Simulation summary

[EAM (force field)] PtAg [R-3m], on the lattice of PtPd: frequency of the lowest Γ-point optical mode (negative values denote imaginary frequencies) = 89.59 cm-1
[PET-OMAD-S (machine-learned potential)] hexagonal Al₂Pt₃La [P6/mmm], applied [0001]–[11-20] shear of +6.75%: frequency of the lowest Γ-point optical mode (negative values denote imaginary frequencies) = -34.80 cm-1